DFT results

HSEsol predicts that a 2D sheet of WS₂ (180°-twisted bilayer, S-on-W stacking) has an ionization energy of 5.7 eV.